DFT results

When the (110) surface of Au7Hg (space group Fm-3m) is calculated with PBEsol, the surface energy is 1.0 J/m2.